First-principles data

r²SCAN gives Ti3NiB2 (Amm2) a ρ_calc of 5.38 g cm⁻³, a decomposition energy ΔE_d (compound minus competing phases) of 53 meV per atom, an E_coh of 5.86 eV per atom and a D(E_F) of 0.66 per eV per atom. r²SCAN gives TaVW4C3 (Cm) a ρ_calc of 14.93 g cm⁻³, a decomposition energy ΔE_d (compound minus competing phases) of 99 meV per atom, an E_coh of 7.72 eV per atom and a D(E_F) of 0.42 per eV per atom. r²SCAN+rVV10 predicts that cesium hafnium bromide (Cs2HfBr6) (No. 186) has a ρ_calc of 4.94 g cm⁻³, a decomposition energy ΔE_d (compound minus competing phases) of 8 meV per atom and an E_coh of 3.82 eV per atom. r²SCAN+rVV10 gives Si16Sb8As30Te9 (P-3) (no spin) a ρ_calc of 4.77 g cm⁻³ and an E_coh of 3.46 eV per atom.